zircon-type TmVO₄, under uniaxial strain of -1% in the [110] direction by GGA-PBE (remark: doubtful: the gap is so narrow that the bands may be inverted) → effective mass of electrons 7.19 m_e
monoclinic HfZrNb₂O₈ (#6), under uniaxial strain of +1.5% in the [001] direction by GGA-PBE (remark: doubtful) → density of electronic states g(E) within roughly 0.4 eV on either side of the Fermi level 0.419 states/eV per atom
tetragonal LiYMn₂F₈ (#97) by r²SCAN → maximum local spin moment 4.650 Bohr magnetons
rhombohedral In₂Al₃As₄Sb (#160) by PET-OMat-S+D3(BJ) (machine-learned potential) → atomic volume 26.3 Å³/atom